DFT results

According to DFT-r2SCAN, low-density amorphous InGaZnO4 (mass density 5.53 g/cm³) containing an H_i defect (168-atom model no. 1, E_F = E_CBM, chemical potential from ½H2) (remark: a learned potential made the glass; the activation energy is too high, to judge by measurements) has a formation plus migration energy for long-range diffusion, from the lowest-energy site, charge state +1 of 0.26 eV.
According to DFT-HSE06, oxygen vacancy in amorphous Ga–Zn–O (Ga:Zn = 1:5) (150-atom model no. 6, E_F = E_CBM, chemical potential from ½O2) (remark: a learned potential made the glass; not checked against measurements; corrected for the glass's own relaxation) has a formation plus migration energy for long-range diffusion, from the lowest-energy site, charge state +2 of 3.91 eV.
According to HISS, V_O in a-In-Ga-Zn-O (In:Ga:Zn = 2:1:3) (162-atom model no. 6, E_F = E_CBM, chemical potential from ½O2) (remark: a learned potential made the glass; not checked against measurements; the highest saddle's energy is only estimated) has a formation plus migration energy for long-range diffusion, from the lowest-energy site, charge state +2 of 4.06 eV.
At the DD-PBE0 level, V_O in a-In-Ga-Zn-O (In:Ga:Zn = 3:1:2) (averaged across samples, E_F at the CBM, relative to half the O2 energy) (remark: a learned potential made the glass; not checked against measurements) shows a formation plus migration energy for long-range diffusion, from the lowest-energy site, charge state +2 of 3.66 eV.
According to HISS, oxygen vacancy in amorphous In–Zn–O (In:Zn = 1:1) (162-atom model no. 5, E_F = E_CBM, chemical potential from ½O2) (remark: a learned potential made the glass; not checked against measurements; the highest saddle's energy is only estimated; corrected for the glass's own relaxation) has a formation plus migration energy for long-range diffusion, from the lowest-energy site, charge state +2 of 3.83 eV.
At the HISS level, a-In-Ga-O (In:Ga = 3:1) containing an H_i defect (180-atom model no. 8, E_F = E_CBM, chemical potential from ½H2) (remark: a learned potential made the glass; the activation energy is too high, to judge by measurements) shows a formation plus migration energy for long-range diffusion, from the lowest-energy site, charge state +1 of 0.23 eV.
According to DD-PBE0, a-Ga-Zn-O (Ga:Zn = 1:2) containing an H_i defect (156-atom model no. 3, E_F = E_CBM, chemical potential from ½H2) (remark: a learned potential made the glass; the activation energy is too high, to judge by measurements) has a formation plus migration energy for long-range diffusion, from the lowest-energy site, charge state +1 of 1.24 eV.
According to DD-PBE0, an O vacancy in amorphous In-Zn oxide (In:Zn = 2:1) (168-atom sample no. 5, Fermi level at the conduction band minimum, against ½O2) (remark: a learned potential made the glass; not checked against measurements; corrected for the glass's own relaxation) has a formation plus migration energy for long-range diffusion, from the lowest-energy site, charge state +2 of 2.85 eV.
At the DFT-HSE06 level, an O vacancy in amorphous In-Ga-Zn oxide (In:Ga:Zn = 4:1:1) (174-atom sample no. 1, Fermi level at the conduction band minimum, against ½O2) (remark: a learned potential made the glass; not checked against measurements; the highest saddle's energy is only estimated) shows a formation plus migration energy for long-range diffusion, from the lowest-energy site, charge state +2 of 2.58 eV.
At the HISS level, an O vacancy in amorphous In-Ga-Zn oxide (In:Ga:Zn = 10:1:1) (177-atom sample no. 6, Fermi level at the conduction band minimum, against ½O2) (remark: a learned potential made the glass; not checked against measurements; corrected for the glass's own relaxation) shows a formation plus migration energy for long-range diffusion, from the lowest-energy site, charge state +2 of 2.83 eV.
According to HISS, interstitial H in amorphous In-Ga oxide (In:Ga = 1:5) (180-atom sample no. 6, Fermi level at the conduction band minimum, against ½H2) (remark: a learned potential made the glass; the activation energy is too high, to judge by measurements) has a formation plus migration energy for long-range diffusion, from the lowest-energy site, charge state +1 of 1.28 eV.
At the DD-PBE0 level, interstitial H in amorphous In-Ga-Zn oxide (In:Ga:Zn = 1:3:2) (mean over samples, Fermi level at the conduction band minimum, against ½H2) (remark: a learned potential made the glass; the activation energy is too high, to judge by measurements) shows a formation plus migration energy for long-range diffusion, from the lowest-energy site, charge state +1 of 1.15 eV.
At the HSE06 (relaxed in HSE06) level, V_O in a-In-Ga-Zn-O (In:Ga:Zn = 3:1:1) (averaged across samples, E_F at the CBM, relative to half the O2 energy) (remark: a learned potential made the glass; not checked against measurements) shows a formation plus migration energy for long-range diffusion, from the lowest-energy site, charge state +2 of 3.07 eV.
According to DD-PBE0, V_O in a-In-Ga-Zn-O (In:Ga:Zn = 1:2:1) (averaged across samples, E_F at the CBM, relative to half the O2 energy) (remark: a learned potential made the glass; not checked against measurements) has a formation plus migration energy for long-range diffusion, from the lowest-energy site, charge state +2 of 4.91 eV.
According to DD-PBE0, a-Ga-Zn-O (Ga:Zn = 5:1) containing an H_i defect (174-atom model no. 7, E_F = E_CBM, chemical potential from ½H2) (remark: a learned potential made the glass; the activation energy is too high, to judge by measurements) has a formation plus migration energy for long-range diffusion, from the lowest-energy site, charge state +1 of 1.62 eV.
According to DFT-HSE06, a-Ga-Zn-O (Ga:Zn = 1:1) containing an H_i defect (162-atom model no. 1, E_F = E_CBM, chemical potential from ½H2) (remark: a learned potential made the glass; the activation energy is too high, to judge by measurements) has a formation plus migration energy for long-range diffusion, from the lowest-energy site, charge state +1 of 0.89 eV.
At the DFT-HSE06 level, interstitial H in non-crystalline In2O3 (180-atom model no. 7, E_F = E_CBM, chemical potential from ½H2) (remark: a learned potential made the glass; the activation energy is too high, to judge by measurements) shows a formation plus migration energy for long-range diffusion, from the lowest-energy site, charge state +1 of -0.23 eV.
According to DFT-HSE06, interstitial H in amorphous In-Zn oxide (In:Zn = 1:3) (153-atom sample no. 1, Fermi level at the conduction band minimum, against ½H2) (remark: a learned potential made the glass; the activation energy is too high, to judge by measurements) has a formation plus migration energy for long-range diffusion, from the lowest-energy site, charge state +1 of 0.02 eV.
At the DFT-r2SCAN level, oxygen vacancy in amorphous In–Ga–O (In:Ga = 1:2) (180-atom model no. 5, E_F = E_CBM, chemical potential from ½O2) (remark: a learned potential made the glass; not checked against measurements) shows a formation plus migration energy for long-range diffusion, from the lowest-energy site, charge state +2 of 3.21 eV.
According to DFT-HSE06, amorphous indium gallium zinc oxide (In:Ga:Zn = 1:1:2 in atomic ratio) with interstitial hydrogen (162-atom model no. 4, E_F = E_CBM, chemical potential from ½H2) (remark: a learned potential made the glass; the activation energy is too high, to judge by measurements) has a formation plus migration energy for long-range diffusion, from the lowest-energy site, charge state +1 of 0.27 eV.
According to DFT-HSE06, an O vacancy in amorphous Ga2O3 (180-atom sample no. 6, Fermi level at the conduction band minimum, against ½O2) (remark: a learned potential made the glass; not checked against measurements; corrected for the glass's own relaxation) has a formation plus migration energy for long-range diffusion, from the lowest-energy site, charge state +2 of 5.12 eV.
At the HISS level, amorphous indium gallium zinc oxide (In:Ga:Zn = 1:3:6 in atomic ratio) with interstitial hydrogen (154-atom model no. 4, E_F = E_CBM, chemical potential from ½H2) (remark: a learned potential made the glass; the activation energy is too high, to judge by measurements) shows a formation plus migration energy for long-range diffusion, from the lowest-energy site, charge state +1 of 0.78 eV.
At the HISS level, amorphous indium gallium zinc oxide (In:Ga:Zn = 5:1:6 in atomic ratio) with interstitial hydrogen (162-atom model no. 2, E_F = E_CBM, chemical potential from ½H2) (remark: a learned potential made the glass; the activation energy is too high, to judge by measurements) shows a formation plus migration energy for long-range diffusion, from the lowest-energy site, charge state +1 of 0.26 eV.
At the HISS level, interstitial H in amorphous In-Ga oxide (In:Ga = 1:1) (180-atom sample no. 2, Fermi level at the conduction band minimum, against ½H2) (remark: a learned potential made the glass; the activation energy is too high, to judge by measurements) shows a formation plus migration energy for long-range diffusion, from the lowest-energy site, charge state +1 of 0.55 eV.